First-principles data

| Crystal | Space group | System | Method | Remark | Result |
|---|---|---|---|---|---|
| Ta4N5 | I4/m, no. 87 | boron in an interstitial position, B2H6/H2 atmosphere at 1 bar per gas, in the absence of compound formation | RPBE on rescaled r²SCAN geometries | not checked against measurements | log10 of the solubility in B atoms per host atom (100 °C) -34.8; log10 of the solubility in B atoms per host atom (400 °C) -17.2; log10 of the solubility in B atoms per host atom (800 °C) -8.9 |
| Ta | P4_2/mnm, no. 136 | bound vacancy–boron pair, the lowest of the inequivalent Ta sites, equilibrium vacancy concentration, 1 bar each of B2H6 and H2, compound formation suppressed | PBEsol on rescaled r²SCAN geometries | not checked against measurements | log10 of the solubility in B atoms per host atom (100 °C) -3.6 |
| Pd2Si | P-62m | interstitial B, under 1 bar each of B2H6 and H2, if no compound forms | r²SCAN+rVV10 on rescaled r²SCAN geometries | not checked against measurements | log10 of the solubility in B atoms per host atom (100 °C) -6.3 |
| ScAl | Pm-3m, no. 221 | boron in an interstitial position, B2H6/H2 atmosphere at 1 bar per gas, in the absence of compound formation | r2SCAN meta-GGA | not checked against measurements | log10 of the solubility in B atoms per host atom (100 °C) -6.7 |